HSE06 hybrid DFT run on As1 H4 N1 O2(10-2) surface (space group P2_1/c, #14), terminated by H over N, from the bulk band edges finished: ionization energy = 5.4 eV
r2SCAN meta-GGA run on Nd1 O4 P1(10-10) surface (space group P6_222, #180), terminated by 2 O over 2 O and Nd2P2, from the bulk band edges (remark: 4f levels left out) finished: ionization energy = 7.8 eV
r2SCAN meta-GGA run on 6H-BaTiO3(10-12) surface, terminated by 2 O over Ba3O3 (out of Ba4O4), Ti and O, from the bulk band edges finished: ionization energy = 5.0 eV
r2SCAN meta-GGA run on Cu2 S2 Se1 Si1(010) surface (space group Imm2, #44), terminated by Cu over S, from the bulk band edges finished: ionization energy = 4.7 eV
HSE06 hybrid DFT run on Te1 Zn1(10-12) surface (space group P6_422, #181), terminated by Te1 Zn1 over Te1 Zn1 and Te1 Zn1, from the bulk band edges finished: ionization energy = 5.5 eV [experiment: Te1 Zn1 (cubic): ionisation energy = 5.76 eV (298 K, photoelectric threshold)]
r²SCAN+rVV10 run on Cu2Ga2Te3S (space group C2), (11-1) surface, ending in CuGaTeS over Cu, from the bulk band edges finished: ionization energy = 4.9 eV
HSE06 hybrid DFT run on sinoite (Si2ON2), (100) slab, terminated by half a layer of O over Si, from the bulk band edges finished: ionization energy = 11.3 eV
HSE06 hybrid DFT run on Cu2GaAlS4 (space group I-4), (110) surface, ending in CuGaS2 over CuAlS2, from the bulk band edges finished: ionization energy = 6.2 eV
r2SCAN meta-GGA run on Li1 N1 Sr1(100) surface (space group P4_2/mmc, #131), terminated by half a layer of Sr2N over Li2N, from the bulk band edges finished: ionization energy = 1.9 eV
r2SCAN meta-GGA run on F3 N1 Sr3(110) surface (space group Pm-3m, #221), terminated by half a layer of Sr2F2 over SrNF, from the bulk band edges (remark: The ionisation energy lies outside the usual range, so it may be wrong) finished: ionization energy = 1.4 eV
HSE06 hybrid DFT run on Ag3 F7 Si1(010) surface (space group Cm, #8), terminated by Ag over 2 F, from the bulk band edges finished: ionization energy = 8.6 eV
r2SCAN meta-GGA run on Ba2 F1 La3 O12 Si3(11-21) surface (space group P6_3/m, #176), terminated by F (out of LaOF) over half a layer of Ba2La4, O, O, 2 O, O, LaO (out of LaOF) and SiO2, from the bulk band edges finished: ionization energy = 5.3 eV